Computed values

At the r²SCAN with semicore states level, an O atom (bonded to 1 In, 1 Ga and 1 Zn at 1.83 to 2.17 Å) (the higher in coupling of 2 such) in amorphous InGaZnO4 (defect-free, quenched sample 4) (remark: such values missed their lab check; a learned potential made the glass) shows a C_Q(¹⁷O) of 5.41 MHz.
At the HSE06 on r²SCAN geometries level, an O atom (bonded to 2 In, 1 Ga and 1 Zn; 2.52 Å from the defect) at an O vacancy holding one H (charge -1; as H on metal; the missing O was bonded to 2 In, 1 Ga and 1 Zn; nearest metals Zn at 1.8 Å, In at 1.8 Å, Zn at 2.5 Å, In at 2.7 Å and In at 3.5 Å) in amorphous In-Ga-Zn oxide (In:Ga:Zn = 4:1:1) (remark: such values missed their lab check; a learned potential made the glass; it may ionize in a larger cell; metals trap two of the electrons, and in HSE06 such forms are almost never as stable as charge +1; the sign means little, as η is near 1) shows a C_Q(¹⁷O) of 3.00 MHz.
According to HSE06 on r²SCAN geometries, an O atom (bonded to 3 In at 2.01 to 2.13 Å) in amorphous In-Ga-Zn oxide (In:Ga:Zn = 2:1:1) (defect-free, quenched sample 7) (remark: such values missed their lab check; a learned potential made the glass) has a C_Q(¹⁷O) of 4.96 MHz.
According to r²SCAN, an O atom (bonded to 4 In at 2.11 to 2.25 Å) in amorphous In-Zn oxide (In:Zn = 5:1) (defect-free, quenched sample 2) (remark: such values missed their lab check; a learned potential made the glass) has a C_Q(¹⁷O) of 1.46 MHz and a η_Q of 0.58.
At the LAK on r²SCAN geometries level, an O atom (bonded to 3 In and 1 Ga at 2.09 to 2.27 Å) in In-Ga-Zn oxide (amorphous, 2:1:2 metal atomic ratio) (quenched structure 1, no defects) (remark: such values missed their lab check; a learned potential made the glass) shows a C_Q(¹⁷O) of 3.64 MHz.
At the r²SCAN level, an O atom (bonded to 4 Zn at 1.90 to 1.97 Å) in In-Ga-Zn oxide (amorphous, 1:1:2 metal atomic ratio) (quenched structure 3, no defects) (remark: such values missed their lab check; a learned potential made the glass) shows a C_Q(¹⁷O) of -2.62 MHz and a η_Q of 0.30.
According to r²SCAN, an O atom (bonded to 2 In and 1 Ga; 3.61 Å from the defect) at interstitial H (charge -1; as H on metal; nearest metals Ga at 1.8 Å, In at 1.8 Å, In at 2.9 Å, Ga at 3.0 Å and Ga at 3.3 Å) in amorphous In-Ga oxide (In:Ga = 2:1) (remark: such values missed their lab check; a learned potential made the glass; usually not the lowest form at this charge) has a C_Q(¹⁷O) of 4.60 MHz and a η_Q of 0.46.
According to HSE06 on r²SCAN geometries, an O atom (bonded to 1 In, 1 Ga and 1 Zn; 3.32 Å from the defect) at interstitial H (charge -1; as H on metal; nearest metals Ga at 1.6 Å, Zn at 2.6 Å, Zn at 2.9 Å, Zn at 3.0 Å and Zn at 3.0 Å) in In-Ga-Zn oxide (amorphous, 1:1:4 metal atomic ratio) (remark: such values missed their lab check; a learned potential made the glass; usually not the lowest form at this charge) has a C_Q(¹⁷O) of 5.53 MHz.